{"formula": "amorphous InGaZnO4", "case": "H atom (neighbours In at 1.81 Å (which has 3 O), In at 2.21 Å (5 O); nearest O at 2.70 and 2.77 Å) at an O vacancy holding one H (charge +1; as H on metal; the missing O was bonded to 3 In and 1 Zn; nearest metals In at 2.1 Å, In at 2.3 Å, In at 2.4 Å, Zn at 2.4 Å and Zn at 3.0 Å)", "xc": "HSE06 on r2SCAN geometries", "remark": "such values missed their lab check, which had only other elements; a learned potential made the glass", "quadrupolar coupling C_Q(²H) [MHz]": 0.050, "η (EFG)": 0.16}
{"formula": "In-Ga-Zn oxide (amorphous, 1:2:1 metal atomic ratio)", "case": "H atom (of a hydroxyl; nearest O at 0.966 and 2.67 Å; its O has Zn at 2.03 Å (which has 4 O), Zn at 2.05 Å (4 O), Zn at 2.17 Å (3 O)) at an O vacancy holding two H (charge +2; as one H on metal and a hydroxyl; the missing O was bonded to 1 In, 2 Ga and 1 Zn; nearest metals Zn at 1.8 Å, In at 2.0 Å, Ga at 2.4 Å, Ga at 2.8 Å and Ga at 3.2 Å)", "xc": "r2SCAN", "remark": "such values missed their lab check, which had only other elements; a learned potential made the glass; includes a lasting rearrangement of the glass", "quadrupolar coupling C_Q(²H) [MHz]": 0.306, "η (EFG)": 0.04}